Simulation summary

| crystal | symmetry | case | functional | remark | highest optical phonon frequency at Γ [1/cm] |
|---|---|---|---|---|---|
| Ce$_{2}$ZrS$_{6}$ | No. 164 | - | SevenNet-0 (machine-learned potential) | without LO-TO splitting | 263 |
| HfPtSi | Pnma | +0.5% biaxial strain in the (001) plane | DFT (PBEsol) | without LO-TO splitting | 392 |